Computed values

| formula | space group | system | method | remark | result |
|---|---|---|---|---|---|
| magnesium oxide | #225 | Na_Mg-Li_Mg pair, charge 0, spin 1, about C2v symmetry, nucleus: Mg with 6 O at 2.03 to 2.13 Å, 2.03 Å from the atom with the most spin, mean of 2 alike | DD-PBE0 on HSE06 geometries | HSE06, which gave the structure, may spread the hole too far | ²⁵Mg nuclear quadrupole coupling constant -1.44 MHz; net spin within the atom's Voronoi cell -0.004 electrons |
| bixbyite indium oxide | - | N_O-Mg_In pair, charge +1, spin 1/2, on the In site with 6 O at a mean 2.19 Å, about C1 symmetry, nucleus: Mg with 5 O at 2.02 to 2.12 Å and 1 N at 2.34 Å, part of the defect, 2.34 Å from the atom with the most spin | PBEsol on HSE06 geometries | - | ²⁵Mg nuclear quadrupole coupling constant 11.0 MHz; net spin within the atom's Voronoi cell 0.015 electrons |
| α-Al2O3 | R-3c | Mg on Al's site next to Si on Al's site, charge -1, spin 1/2, about C1 symmetry, nucleus: Mg with 6 O at 1.94 to 2.09 Å, part of the defect, 3.11 Å from the atom with the most spin | DD-PBE0 on HSE06 geometries | this charge is never the stable one | ²⁵Mg nuclear quadrupole coupling constant 3.53 MHz; net spin within the atom's Voronoi cell 0.001 electrons |
| 2H-aluminum nitride | - | V_Al-Mg_Al pair, charge -1, spin 3/2, about Cs symmetry, nucleus: Mg with 4 N at 2.00 to 2.03 Å, part of the defect, 2.02 Å from the atom with the most spin | PBEsol on HSE06 geometries | the sign means little, as η is near 1 | ²⁵Mg nuclear quadrupole coupling constant -4.15 MHz |